{"compound": "trigonal MnPt₃Ga₂", "space_group": "P3̄m1", "method": "WC", "remark": "not the ground state", "net magnetic moment [μB per atom]": 0.67}
{"compound": "trigonal Cd₄Mg₂STe₅", "space_group": "P3m1", "method": "r2SCAN meta-GGA", "density [g/cm³]": 4.915, "mean distance to the nearest neighbour [Å]": 2.748, "lattice constant a [Å]": 4.524, "lattice constant c [Å]": 22.27, "mean distance from the Mg site to its 4 nearest neighbours [Å]": 2.742}
{"compound": "orthorhombic Fe₃CoNi₂Zn₂N₂", "space_group": "Fmmm", "method": "PET-OMat-S (machine-learned potential)", "bulk modulus [GPa]": 154}
{"compound": "tetragonal Hg₃SeTe₂", "space_group": "I4̄m2", "method": "TPSS", "calculated band gap [eV]": 0.00}